Calculated properties

compound & symmetry & functional & result \\
\hline
AcMn2I8 & C2/m & r²SCAN+U+rVV10 & band centre from the valence band top (filled shells, I 5p) -1.42 eV \\
RbNa8Ga3P6 & Pnma & r2SCAN & band centre from the valence band top (filled shells, P 3p) -1.65 eV \\
rock-salt PbTe & Fm-3m & r²SCAN+rVV10 & band centre from the valence band top (filled shells, Te 5p) -2.03 eV \\
Rb₂NaGaBi₂ & Ibam & r²SCAN+rVV10 & band centre from the valence band top (filled shells, Bi 6s) -10.18 eV; electrons per atom (filled shells, Bi 6p) 4.1; band centre from the valence band top (filled shells, Bi 6p) -1.34 eV \\